cubic copper(II) hexafluorotitanate [Fm-3m]; LDA; near-Fermi-level density of states (DOS, window half-width ≈ 0.2 eV) 0.440 states/eV per atom; spin polarisation in the vicinity of the Fermi level -100 %; max. atomic spin moment ms 0.771 Bohr magnetons
hexagonal Ca2Cu2NAs [P-6m2]; LDA; near-Fermi-level density of states (DOS, window half-width ≈ 0.2 eV) 0.134 states/eV per atom
hexagonal barium disilicide [P6/mmm], uniaxially strained by +0.5% along [11-20]; revTPSS; near-Fermi-level density of states (DOS, window half-width ≈ 0.2 eV) 0.569 states/eV per atom; average band velocity magnitude at EF 5.672 10⁵ m/s; strain energy Es 0.045 meV/atom; stress along the uniaxial loading direction (positive for tension) 0.087 GPa
rhombohedral Ga2AsTe [R-3m]; optB88-vdW; near-Fermi-level density of states (DOS, window half-width ≈ 0.2 eV) 0.344 states/eV per atom; average band velocity magnitude at EF 9.054 10⁵ m/s
cubic CaZn2In [Fm-3m]; r2SCAN-L; near-Fermi-level density of states (DOS, window half-width ≈ 0.2 eV) 0.331 states/eV per atom
rhombohedral In3AlSe6 [R3], -0.75% (0001) biaxial strain; LDA; near-Fermi-level density of states (DOS, window half-width ≈ 0.2 eV) 0.119 states/eV per atom
orthorhombic TaWTi [Amm2]; SG4; near-Fermi-level density of states (DOS, window half-width ≈ 0.2 eV) 1.161 states/eV per atom
tetragonal LaRuGe3 [I4mm]; r²SCAN; near-Fermi-level density of states (DOS, window half-width ≈ 0.2 eV) 0.376 states/eV per atom; direction-averaged Drude plasma frequency 3.983 eV; free-carrier plasma energy in the ab plane 3.475 eV; ωp ∥ c 4.842 eV; product of resistivity and electron mean free path, averaged over directions 18.31 10⁻¹⁶ Ω m²; bulk resistivity × MFP, basal plane 23.71 10⁻¹⁶ Ω m²
cubic VNi3Se4 [P-43m]; vdW-DF-cx; near-Fermi-level density of states (DOS, window half-width ≈ 0.2 eV) 1.207 states/eV per atom
tetragonal Zr2TiRh [P4/mmm]; PBEsol; near-Fermi-level density of states (DOS, window half-width ≈ 0.2 eV) 1.317 states/eV per atom; average band velocity magnitude at EF 2.592 10⁵ m/s; GH 45.32 GPa; Hill Young's modulus EH 122.3 GPa; C11 186.0 GPa; C12 120.1 GPa
rhombohedral BaAgZn2 [R3m]; HSE06; near-Fermi-level density of states (DOS, window half-width ≈ 0.2 eV) 0.475 states/eV per atom; average band velocity magnitude at EF 6.800 10⁵ m/s
tetragonal VRhZn [P4/nmm]; r2SCAN+D3(BJ)-ATM (remark: doubtful: the average over energy may be far from the value at the Fermi level itself, and can even change the other way); near-Fermi-level density of states (DOS, window half-width ≈ 0.2 eV) 0.631 states/eV per atom